Q: What does detailed balance with unit sticking on rev-vdW-DF2 give for surface-bound SiH₃OH on silicon-terminated Mo₅Si₃(110) (remark: this method missed its lab check on binding energies)?
A: The lg(k_des/s⁻¹) at T = 200 °C is 2.9, the lg(k_des/s⁻¹) at T = 300 °C is 5.3 and the lg(k_des/s⁻¹) at T = 400 °C is 7.0.

Task: estimate the rev-vdW-DF2 result for CH₃CH₂CH₂CH₃ on the (111) surface of nickel.
Answer: C-C bond length of the adsorbed species 1.52 Å

Task: estimate the CCSD(T)//ωB97X-D3(BJ) result for the polar dissociation of an isolated CoF(CO) molecule to CoF⁻ and CO⁺ by electron impact (remark: not checked against measurements).
Answer: thermochemical threshold Eth(0 K) 14.47 eV

Q: What does r2SCAN+rVV10 on rev-vdW-DF2 geometries give for an ordered monolayer of the phosphonic acid C11H25O4P (R-PO(OH)2 → RPO3H* + ½ H2, R = 11-hydroxyundecyl) on bare Mo(110) surface (3.58 molecules/nm², 1 per cell) (remark: this kind of calculation missed its lab check; such changes were mostly too negative)?
A: The work function shift relative to the uncoated surface is -2.60 eV.

Q: What does HSE06 on r2SCAN geometries give for a Zn atom (neighbours O at 1.97, 1.99, 2.00 and 2.03 Å; nearest metal Zn at 2.82 Å; 2.4 Å from the defect) at an O vacancy (charge +1; the missing O was bonded to 2 Ga and 1 Zn; nearest metals Ga at 1.1 Å, Ga at 2.1 Å, Zn at 2.4 Å, Zn at 3.1 Å and Zn at 3.6 Å) in amorphous In-Ga-Zn-O (In:Ga:Zn = 1:3:6) (remark: not checked against measurements; a learned potential made the glass; the isotropic part lacks core polarization; this form is never the stable one in HSE06)?
A: The isotropic HFCC of ⁶⁷Zn is -5.7 MHz, the ⁶⁷Zn hyperfine coupling Axx (smallest-magnitude principal value) is -5.5 MHz, the principal ⁶⁷Zn HFCC (middle in magnitude) is -5.8 MHz and the ⁶⁷Zn hyperfine tensor eigenvalue of greatest magnitude is -5.9 MHz.

Task: estimate the HSE result for a substitutional scandium impurity at the calcium site (ScCa) in CaF₂ (calcium fluoride) (space group Fm3̄m, cubic) (remark: less sure for a partly filled d or f shell; a charge may not be stable; the host's gap may be too narrow; this method missed its lab check).
Answer: ε(0/2-) − Ev 9.39 eV and Ec − ε(0/2-) 0.06 eV

Q: What does ωB97X-D3(BJ) give for gaseous Mo(NH2)4⁻ (doublet, anion of: tetraamidomolybdenum) (remark: a ground state's spin is unsure)?
A: The Mo(center)–N(ligand) distance is 2.019 Å, the smallest N–Mo–N valence angle is 91 ° and the maximum bond angle θ(N-Mo-N) is 167 °.

Task: estimate the r²SCAN result for an O atom (bonded to 3 In; to 3 In and 1 Zn without the defect; 2.99 Å from the defect) at an O vacancy (charge 0; the missing O was bonded to 2 In and 1 Zn; nearest metals Zn at 1.7 Å, In at 1.7 Å, In at 2.1 Å, In at 3.2 Å and In at 3.4 Å) in non-crystalline In-Zn oxide of metal composition In:Zn = 1:1 (remark: not checked against measurements; a learned potential made the glass; with the core hole its sign may differ).
Answer: O 1s binding energy shift without final-state effects, relative to the O average in the defect-free film -0.04 eV and initial-state O 1s core-level binding energy shift relative to the same atom in the defect-free structure -0.16 eV

Task: estimate the HSE06 on r2SCAN geometries result for an O atom (bonded to 1 In, 1 Ga and 1 Zn; to 1 In, 1 Ga and 2 Zn without the defect; 2.74 Å from the defect) at an O vacancy holding one H (charge +1; as H on metal; the missing O was bonded to 2 In and 1 Ga; nearest metals In at 2.0 Å, In at 2.2 Å, Ga at 2.9 Å, Ga at 3.1 Å and Zn at 3.2 Å) in low-density amorphous structure of InGaZnO₄ at 5.53 grams per cubic centimetre (remark: such values missed their lab check; a learned potential made the glass).
Answer: oxygen-17 quadrupolar coupling C_Q 4.06 MHz

Q: What does HISS give for O vacancy near the amorphous HfO₂/amorphous In₃GaZn₂O₈ interface (interface 2, depth 0.7 Å into a-In₃GaZn₂O₈, CN(Hf) = 1, CN(In) = 3) (remark: one site in one model; one charge is only metastable; the glass itself may hold the carrier; not converged with the cell's size; a lower structure may be missing; the same calculation in HSE06 missed its lab check)?
A: The (+2/+1) charge transition level above the VBM of amorphous In₃GaZn₂O₈ is 3.59 eV.

Q: What does optB88-vdW//r2SCAN+rVV10 give for (cyclopentadienyl)tris(dimethylamido)hafnium adsorbed on a full inhibitor layer of pyrrole (bound by pyrrole → C4H4N* + ½ H2; 4.7 per nm²) on clean W(110) surface (supercell area of 1.48 nm²) (remark: not checked against measurements)?
A: The E_ads of the molecule (negative = bound) is -1.26 eV.

Q: What does HSE06-D3(BJ)//r2SCAN+rVV10 give for the ligand transfer F* + Ga(NMe2)3 → NMe2* + GaF(NMe2)2, which hands NMe2 to a top Hf atom (originally bonded to 5 F and 3 O) on fluorinated (1̄11) surface of monoclinic HfO₂ with 18.3 F atoms per nm² (cell area 1.31 nm²) (remark: not checked against measurements; the starting site has a lower form; the surface is metastable, as it has a lower form)?
A: The binding energy of the reactant on the surface before reaction (negative if bound) is -1.19 eV, the energy of reaction between the separated reactants and the separated products is 0.34 eV, the energy of the adsorbed product state with respect to the separated reactants is -1.51 eV, the desorption energy of the volatile product is 1.85 eV and the reaction energy ΔE = E(separated products) − E(separated reactants), lowest-energy surface structure found is 0.18 eV.

Q: What does a collision-limit estimate on r2SCAN-D4//PBE0-D3(BJ) with Lindemann falloff give for the gas-phase reaction Ir(acac)(cod) → Ir(cod) + acac (acac: acetylacetonate, cod: 1,5-cyclooctadiene) (remark: not checked against measurements)?
A: The log10(k_max / s⁻¹) at 300 °C in 100 Pa N₂, with k_max an upper bound on the rate constant is -22.9.

Q: What does r2SCAN+rVV10 give for polar orthorhombic (Pca21) HfO2 with Ce on 12.5% of the cation sites ((111) film at +2% biaxial strain, one quasi-random Hf28Ce4O64 cell)?
A: The average dynamical charge of Ce, Born (transverse) is 5.45 e, the average dynamical charge of Hf, Born (transverse) is 5.27 e and the average dynamical charge of O, Born (transverse) is -2.64 e.

Task: estimate the r2SCAN+rVV10 result for P21/c Hf₀.₅Zr₀.₅O₂ with 6.25% of the cations replaced by Yb, charge-balanced by O vacancies at 1.56% site concentration (relaxed lattice parameters and positions (zero stress), one Hf₁₅Zr₁₅Yb₂O₆₃ SQS, no configurational averaging) (remark: not checked against measurements).
Answer: mean optical dielectric constant 4.66

Task: estimate the ωB97M-V//ωB97X-D3(BJ) result for gaseous SiH2(OMe)2 (name: dimethoxysilane).
Answer: O 2p contribution to the hole orbital after ionisation without geometry relaxation 71 %, H 1s contribution to the hole orbital after ionisation without geometry relaxation 20 %, C 2p contribution to the hole orbital after ionisation without geometry relaxation 6 % and RMS radius of the orbital vacated by vertical ionization 1.9 Å